formula, space group, case, method, remark, result
monoclinic Al7ScN8, Cm, "Sc-site Nb, alloy with ordered site occupancies", DD-RSH-CAM, -, "shortest Nb–N bond length, q = -1 2.07 Å; distance of the Nb atom from the lattice site, charge -1 0.21 Å"
the gas-phase abstraction Ir(EtCp)(CO)2 + NH2 → Ir(cyclo[C(CH2CH2)CHCHCHCH])(CO)2 + NH3, -, -, ωB97X-D3(BJ), -, S(products) − S(reactants) at 298 K and 1 bar 5.9 J/(mol K); ΔZPVE from reactants to products 0.2 kJ/mol
B-Ta2O5, C2/c, Pt on Ta's site, r2SCAN with HSE06 band edges, "spin-orbit coupling matters here, and is left out; less sure for a partly filled d or f shell; an unsure finite-size correction; the host's gap is unsure", E(3-/5-) - E_VBM 4.30 eV; E_CBM - E(3-/5-) 0.44 eV
baddeleyite-type hafnium dioxide, -, "pair made of Hf-site Sr and a H interstitial, charge 0, spin 1/2, about C1 symmetry, nucleus: Hf with 7 O at 2.02 to 2.44 Å, 2.03 Å from the atom with the most spin", PBEsol on HSE06 geometries, this charge is never the stable one, ∫(ρ↑ − ρ↓) dV over the atom's Voronoi cell -0.010 electrons
the reaction CH3CH2I* → CH2CH2I* + H* on Ru(0001) precovered with 2.9 tmm per nm², -, "1.02 nm² cell, tmm: trimethylenemethane", RPBE//rev-vdW-DF2, "further bonds break past the saddle; the reactant is unbound in this method, so this means little", activation barrier relative to the adsorbed reactant 2.35 eV
In-Ga-O in the amorphous phase (In:Ga at. ratio 1:2), -, "Ga atom (bonded to 5 O; 3.95 Å from the defect) at interstitial H (charge -1; as H on metal; nearest metals In at 1.8 Å, In at 2.0 Å, Ga at 2.7 Å, Ga at 2.9 Å and Ga at 3.0 Å)", LAK on r2SCAN geometries, "such values missed their lab check; a learned potential made the glass; usually not the lowest form at this charge; the sign means little, as η is near 1", gallium-71 quadrupolar coupling C_Q 16.2 MHz
bare Cu2O(111), -, "C atom (bonded to 2 H, O and C) of intact adsorbed EtOH, coverage 0.81 per nm²", PBEsol ΔSCF on r2SCAN+rVV10 geometries, "not checked against measurements; another termination may be more stable; the surface is metastable, as it has a lower form; includes a rearrangement of the slab; less sure, as electrons probably drifted into a level that the hole pulls down", "shift in C 1s binding energy relative to C bonded to 2 H, O and C in gas-phase ethanol -0.30 eV"
oxygen vacancy in low-density amorphous InGaZnO4 (5.24 g/cm³), -, "E_F at the CBM, referenced to ½O2", HISS, a learned potential made the glass; not checked against measurements, "standard deviation over samples of the lowest formation energy among all sites, charge +2 0.29 eV"
"Si(100)-(2×1), with one OH and one H on each dimer, and every OH on the same side of the row", -, "Si atom (in F2Si; bonded to 2 F, and to O and Si of the surface) of reacted SiF2 (turned into F2HOSi (with OH from the slab, on Si)), coverage 0.85 per nm²", r2SCAN+rVV10, "the surface is metastable, as it has a lower form; other products may be lower", distance from Si to its nearest bonded F neighbour 1.59 Å; Si-F bond length (max) 1.60 Å; Si–O bond length to the surface 1.61 Å; silicon–silicon bond length to the surface 2.31 Å; Δz above the uppermost heavy atom of the adsorbate-free surface 0.6 Å
amorphous Ga-Zn oxide (Ga:Zn = 1:2), -, "O atom (bonded to 3 Ga and 1 Zn at 1.88 to 2.14 Å), defect-free, quenched sample 6", r2SCAN, "such values missed their lab check; a learned potential made the glass; the sign means little, as η is near 1", ¹⁷O NMR quadrupolar coupling parameter C_Q -2.55 MHz; EFG tensor asymmetry 0.94
wurtzite aluminium nitride, P63mc, "Al-site Tc, charge +2, spin 1, about C3v symmetry, nucleus: N with 4 Al at 1.88 to 1.96 Å, 2.92 Å from the atom with the most spin", HSE06, -, ¹⁴N principal hyperfine coupling constant (smallest in magnitude) -0.37 MHz; intermediate-magnitude principal value of the ¹⁴N hyperfine tensor -0.65 MHz; largest-magnitude principal value of the ¹⁴N hyperfine tensor -0.65 MHz; core contribution to A_iso(¹⁴N) 0.15 MHz
GaP, F-43m, "interstitial Cu at the P core of the Lomer edge dislocation, Burgers vector 1/2⟨110⟩, line along ⟨110⟩, glide plane (001), core structure: 5/7 ring, one defect per 15.4 Å of line", HSE06 on r2SCAN geometries, not checked against measurements; the crystal between the cell's cores is strongly sheared, "ground-state charge of the core-segregated defect with E_F at the middle of the band gap -1 e; thermodynamically stable defect charge state in bulk, midgap Fermi level 1 e; charge transition level ε(+1/-1) in the bulk, relative to the VBM 2.07 eV"
interstitially incorporated W in amorphous Ta3N5, -, "in charge state +6, mean value across supercells", PBEsol on r2SCAN geometries, "not checked against measurements; a learned potential made the glass; a saddle is unconfirmed; a lower path may be missing; the glass settles at the lowest site, which raises the barrier", diffusion barrier for 10 Å of travel starting at the global-minimum site 7.33 eV
amorphous In-Ga-Zn oxide (In:Ga:Zn = 3:1:1), -, "O atom (neighbours Ga at 1.98 Å (which has 4 O), In at 2.05 Å (4 O), In at 2.06 Å (5 O), Zn at 2.11 Å (4 O); 1.87 Å from the defect) at an O vacancy (charge +2; the missing O was bonded to 3 In and 1 Zn; nearest metals Zn at 2.1 Å, In at 2.3 Å, In at 2.4 Å, In at 2.6 Å and Ga at 3.8 Å)", HSE06 on r2SCAN geometries, such values missed their lab check; a learned potential made the glass, ¹⁷O NMR quadrupolar coupling parameter C_Q -2.28 MHz; EFG tensor asymmetry 0.58
H2O* + O* → 2 OH* over the (211) face of Ir at an initial O coverage of 9.1 nm⁻², -, simulation cell of 1.09 nm² in the surface plane, r2SCAN+rVV10//rev-vdW-DF2, "the same calculation in rev-vdW-DF2 missed its lab check on clean surfaces' barriers; the layer has a lower arrangement that the search missed; the layer rearranges into a higher form than its reference, and a lower one may exist; the search may have missed a lower arrangement of the layer", "E_TS(covered) − E_TS(clean), both relative to the gas phase 0.82 eV"
"gaseous AlC8H20NO, the monomer of Al2(C6H14NO)2(Me)4 (C6H14NO has SMILES CC(C)N([O-])C(C)C)", -, "from the crystal, s.g. P-1, 1 f.u./primitive cell", rev-vdW-DF2, -, electric dipole moment 2.81 D; lowest harmonic vibrational wavenumber 40 1/cm
pristine Al(111), -, "ordered monolayer of the alcohol C4H10O (R-OH → RO* + ½ H2, R = butyl), 4.15 molecules/nm², 2 per cell", rev-vdW-DF2, not checked against measurements; a thicker slab binds a little more weakly, "ΔE_rxn per molecule (vs uncoated surface + gas, negative if favourable) -1.37 eV; SAM formation energy per area vs the unfunctionalized surface and gas-phase precursor (favorable when negative) -5.7 eV/nm²"
cubic aluminium arsenide, -, "pair made of an Al-site vacancy and an As-site vacancy, charge 0, atom: Al with 3 As at 2.39 to 2.41 Å, 3.0 Å from the defect", r2SCAN, -, net Bader charge on Al in the ground state 1.89 e; defect-induced change in the Bader charge on aluminum -0.10 e
cubic hafnium(III) nitride, Fm-3m, He at a vacancy trap on the N sublattice, r2SCAN, not checked against measurements, log10 of the vacancy-to-host-atom ratio at which half of the helium is trapped at 100 °C -11.3; log10 of the vacancy-to-host-atom ratio at which half of the helium is trapped at 400 °C -6.8; log10 of the vacancy-to-host-atom ratio at which half of the helium is trapped at 800 °C -4.7
cubic metallic rhodium, Fm-3m, "random distribution of Sb on the Rh sublattice, 2.9 defects per 100 lattice sites", PBEsol, -, "atomic RMSD from ideal lattice sites 0.04 Å; max. principal strain vs. ideal crystal of equal volume, any cell, ±2 % points 0.2 %"
"graphene (free-standing) with a six-atom, single-ring vacancy, plus one N atom", -, -, HSE06-D3(BJ) on r2SCAN+rVV10 geometries, barely checked against measurements, "E_b (most stable site, vs. free atom, positive when bound) 6.89 eV; deepest-site binding energy relative to ½ N2 (negative if favourable) -2.02 eV; deepest-site energy with respect to the adsorbed atom on the undefected layer -6.48 eV"
transition state of the gas-phase abstraction Ru(dmbd)(CO)3 + O → Ru(CH3C(CH2)C(CH2)CH2)(CO)3 + OH, -, "triplet path; dmbd: 2,3-dimethylbutadiene", ωB97X-D3(BJ), -, d(C–H) of the breaking bond 1.27 Å; C–H Mayer BO (bond being broken) 0.60; incipient O–H bond distance 1.23 Å; MBO(O···H) for the bond being formed 0.43
surface formed by adsorbing HCl on bare GaAs(110) at an areal density of 6.7 nm⁻², -, lateral cell area of 1.35 nm², r2SCAN+rVV10, "a rebuilt layer, which a real surface needn't reach", "n_bb,broken per simulation cell 6"
clean C54 TiSi2(001) surface, -, "Ti atom (in C6H18N3Ti; bonded to 3 N and H, and to 2 Si of the surface) of reacted TiCp(NMe2)3 (split into C6H18N3Ti (on Si and Ti) and C5H5 (on Ti)), adsorbed at an areal density of 0.64/nm²", PBEsol ΔSCF on r2SCAN+rVV10 geometries, "its lab check passed, but had no case like this; the thin slab distorts; the surface is metastable, as it has a lower form; its calibration, in a metal, may not carry over; other products may be lower; less sure for a transition metal in a compound", "Ti 2p3/2 BE (vs. E_F, one-point calibration to experiment) 454.42 eV"
In-Zn-O in the amorphous phase (In:Zn at. ratio 1:1), -, "O atom (bonded to 2 In and 1 Zn; 2.14 Å from the defect) at interstitial H (charge -1; as a hydroxyl; nearest metals Zn at 2.3 Å, Zn at 2.5 Å, In at 2.8 Å, Zn at 3.3 Å and In at 3.3 Å)", LAK on r2SCAN geometries, "such values missed their lab check; a learned potential made the glass; it may ionize in a larger cell; metals trap two of the electrons, and in HSE06 such forms are almost never as stable as charge +1", ¹⁷O NMR quadrupolar coupling parameter C_Q 5.26 MHz
N vacancy with added O near the interface of Si3N4 on the polar faces of Al0.25Ga0.75N, -, "a-Si3N4/Al0.25Ga0.75N(000-1) N-face, interface 2, 1.4 Å into the a-Si3N4", HSE06, one site in one model, "total spin magnetisation in charge state +1 0.00 μ_B; d_min of the O atom (bond to Si, q = +1) 1.618 Å; atomic charge of O in the intrinsic atomic orbital basis, charge state +1 -0.88 e"
hafnium zirconate, Pc, "pair made of O-site F and Zr-site Y, polar orthorhombic phase, Hf and Zr in alternate (001) planes, charge +1, spin 1/2, on the O site with 1 Hf and 2 Zr at a mean 2.11 Å, about C1 symmetry, nucleus: Zr with 7 O at 1.99 to 2.27 Å, 3.11 Å from the atom with the most spin", HSE06, "a lower, rearranged state exists", e²qQ/h (⁹¹Zr) 24.9 MHz; asymmetry parameter of the electric-field-gradient (EFG) tensor 0.70; ∫(ρ↑ − ρ↓) dV over the atom's Voronoi cell -0.006 electrons; integrated s spin density inside the atomic PAW sphere -0.001 electrons; d-orbital spin population in the atom's PAW sphere -0.004 electrons
"Al_Ta in ε-TaN(10-11) (N termination, site depth 0.9 Å)", -, -, r2SCAN+rVV10 on rescaled rev-vdW-DF2 geometries, the same calculation in rev-vdW-DF2 missed its lab check on pure metals, "substitution energy E_sub (Al on the Ta site, elemental solid reference states) 0.90 eV; segregation energy ΔE_seg referenced to a like site 3.3 Å beneath the surface (negative values favour this site) -0.88 eV"
rhombohedral BaTiO3, R3m, interstitial P, r2SCAN with HSE06 band edges + a polaron self-interaction correction, a lower state may be missing; the host's gap is unsure, E(3+/2+) - E_VBM 3.50 eV; E_CBM - E(3+/2+) 0.46 eV
Ga-Zn-O in the amorphous phase (Ga:Zn at. ratio 2:1), -, "Zn atom (bonded to 4 O at 1.91 to 2.09 Å), pristine structure from quench run 8", r2SCAN, such values missed their lab check; a learned potential made the glass, ⁶⁷Zn quadrupolar coupling constant C_Q 31.6 MHz; EFG tensor asymmetry 0.15
"hydroxylated α-Al2O3(0001), with 15.3 bridging OH per nm²", -, "loss peak (mostly the O-H stretch of OH bonded to two Al; the higher in wavenumber of 2 such) in the infrared difference spectrum (after less before, reacting groups only, field normal to the surface, 20 cm-1 line width) of the step O-H* + (O)2HfCl2* → (O)3HfCl* + HCl (earlier: HfCl4 binds at O-H and loses Cl as HCl, then the grafted group loses Cl as HCl to another O-H), 1.4 nm² cell", r2SCAN+rVV10, not checked against measurements; the product may have lower forms, I_IR lost per cell (one line of equal height) 9.4 km/mol
Mg diffusion along the coincidence interface of Cu(111) with two sheets of graphene, -, "supercell with 12:13 surface unit cells, rotation angle 16.1°, in-plane strains in graphene of -1.5% and -1.5%", rev-vdW-DF2, the same calculation in r2SCAN missed its lab check; an idealized interface, relative stability of substitutional Mg (energy above the lowest-energy Mg state there) 0.00 eV; energy of the Mg_Cu–V_Cu pair relative to the most stable Mg state there 0.72 eV; E(Mg interstitial or interstitialcy) − E(most stable Mg state there) 0.75 eV